r2SCAN0 gives monoclinic Ta₂LuYO₈ [P2] (remark: doubtful: it includes the strain energy of another functional's geometry) a mixing energy relative to YTaO₄ and LuTaO₄ in the P2/c structure of 0.069 meV per atom.